Calculated properties

Crystal & Space group & Case & Functional & Surface energy [J m-2] \\
\hline
TiAs (titanium monoarsenide) & P63/mmc & (10-10)-oriented surface & r²SCAN & 1.16 \\